Simulation summary

Crystal  Symmetry  Case  Functional  Remark  Result
SrB2S4  No. 148  P at the S position (2-fold site), on 1 of 24 sublattice sites  DFT (PBEsol)  -  net spin magnetic moment per cell 1 μB; largest on-site spin moment 0.196 μB
VAlO3  No. 12  -  AM05  doubtful: it includes the strain energy of another functional's geometry  E_f -2.63 eV/atom
AlGdO3  No. 74  neutral Gd monovacancy, 40 atoms per supercell  DFT (PBEsol)  -  net spin magnetic moment per cell 46 μB; largest on-site spin moment 6.855 μB
Ga8Pt6Si  No. 148  -  HSE12s  -  N(E) within ~0.4 eV of EF 0.184 states/eV per atom
BaAs3(100) slab  No. 14  12.9-Å-thick slab  hybrid DFT (HSE06)  -  EA 2.25 eV
Cu2NiCo4  No. 166  -  DFT (PBEsol)  -  a 2.462 Å; lattice parameter c 42.54 Å; ρ 9.404 g/cm^3; mean nearest-neighbor separation 2.432 Å; shortest interatomic distance 2.409 Å
Cu3AsSe4  No. 215  -  DFT (r2SCAN)  -  N(E) within ~0.4 eV of EF 0.413 states/eV per atom
Al2Nb3C(001) slab  No. 213  8.8-Å-thick slab  DFT (r2SCAN)  -  E_vac − EF 3.92 eV
Ti4Co7Ge3Si3  R3m  neutral Ge-on-Co antisite (6-fold site), 34-atom cell, from the pure elements  DFT (r2SCAN)  -  defect formation enthalpy ΔHf 4.37 eV
Pd2In3  P-3m1  -  DFT (r2SCAN)  -  N(E) within ~0.4 eV of EF 0.256 states/eV per atom
In2Te(010) slab  No. 63  19.4-Å-thick slab  DFT (LDA)  -  E_vac − EF 4.64 eV
In4Ti5  -  film, in (110) orientation,, about 7 Å thick, with lead in place of the outermost indium  DFT (r2SCAN)  -  E_vac − EF 4.23 eV
CrSb3Se8  No. 166  -  rev-vdW-DF2  -  cell volume per atom 25.4 Å3/atom
CuBaO2(10-10) slab  No. 152  6.5-Å-thick slab  MACE-MPA-0 (machine-learned potential)  -  E_surf 0.65 J m⁻²
Cu2HfSc3(110) slab  No. 99  9.0-Å-thick slab  hybrid DFT (HSE06)  -  N(E) within ~0.2 eV of EF 0.601 states/eV per atom; spin polarisation in the vicinity of the Fermi level 13.20 %; largest on-site spin moment 0.262 μB
Zr2Si  I4/mcm  Sn substituting for Si, 1 in 8  DFT (r2SCAN)  -  N(E) within ~0.4 eV of EF 0.533 states/eV per atom
Zn2Ni3Hf(10-10) slab  No. 164  7.2-Å-thick slab  DFT (r2SCAN)  -  E_surf 2.01 J m⁻²
Hf6Si2P  No. 189  -  DFT (r2SCAN)  -  E_f -0.85 eV/atom
AlIn5P4Sb2  No. 1  As at the P position (site 2 of 4), on 1 of 8 sublattice sites  DFT (r2SCAN)  -  a 4.295 Å; lattice parameter b 7.430 Å; lattice parameter c 11.36 Å; mean dopant–neighbour distance over the 4 closest atoms 2.617 Å; volumetric strain based on volume per atom 0.851 %
GaNiFe6N2  No. 225  neutral Ni antisite on the Ga site, 40-atom supercell, elemental reference states  DFT (PBEsol)  -  defect formation enthalpy ΔHf 1.04 eV
InY3O6  No. 148  Zn at the In position (site 2 of 2), on 1 of 4 sublattice sites  DFT (r2SCAN)  -  net spin magnetic moment per cell 1 μB; largest on-site spin moment 0.123 μB
Al3Ru2(101) slab  No. 139  9.0-Å-thick slab  DFT (r2SCAN)  -  E_vac − EF 3.89 eV
MnNi2Zn  Fm-3m  -  r2SCAN+rVV10  -  N(E) within ~0.4 eV of EF 0.343 states/eV per atom; spin polarisation in the vicinity of the Fermi level -9.21 %; largest on-site spin moment 3.711 μB
Y6AgAuZn4  I4/mmm  -  DFT (r2SCAN)  -  cell volume per atom 22.8 Å3/atom